{"compound": "trigonal La₂GeBr₂", "space_group": "P3̄m1, No. 164", "method": "rev-vdW-DF2", "minimum optical phonon frequency ω_min at the Γ point (imaginary modes negative) [1/cm]": 67.88}